{"compound": "C3 La2 Mn2", "space_group": "C2/m", "method": "r2SCAN+SOC", "orbital moment of Mn with magnetisation in the [−0.35 0 1] direction [μ_B]": -0.001, "Mn orbital magnetic moment (spin quantization axis along b) [μ_B]": 0.004}
{"compound": "ScTiCoRh", "space_group": "P4mm", "method": "r2SCAN+SOC", "Rh orbital moment for magnetization along the a axis [μ_B]": 0.011}
{"compound": "Ge4 Mn1 Ni3 Sr2", "space_group": "P-4m2", "method": "r2SCAN+SOC", "orbital contribution to the Mn magnetic moment with spins oriented along the c axis [μ_B]": 0.010, "Mn orbital moment for magnetization along the a axis [μ_B]": 0.012}
{"compound": "Ti3Fe8Si", "space_group": "R3m", "method": "r2SCAN+SOC", "orbital contribution to the Si magnetic moment with spins oriented along the c axis [μ_B]": -0.003, "Si orbital moment for magnetization along the a axis [μ_B]": -0.003}
{"compound": "Au1 Cr2 H1 S4", "space_group": "P-6m2", "method": "r2SCAN+SOC", "orbital contribution to the Cr magnetic moment with spins oriented along the c axis [μ_B]": -0.008, "Cr orbital moment for magnetization along the a axis [μ_B]": -0.018}
{"compound": "Zr2Co2Al", "space_group": "Cmmm", "method": "r2SCAN+SOC", "orbital contribution to the Zr magnetic moment with spins oriented along the c axis [μ_B]": -0.006, "Zr orbital magnetic moment (spin quantization axis along b) [μ_B]": -0.009}
{"compound": "Mn3 Ni1", "space_group": "P63/mmc", "method": "r2SCAN+SOC", "Mn orbital magnetic moment (spin quantization axis along b) [μ_B]": 0.010, "orbital contribution to the Mn magnetic moment with spins oriented along the c axis [μ_B]": 0.010}
{"compound": "Co3 W1", "space_group": "I4/mmm", "method": "r2SCAN+SOC", "orbital contribution to the W magnetic moment with spins oriented along the c axis [μ_B]": 0.023, "W orbital moment for magnetization along the a axis [μ_B]": 0.009}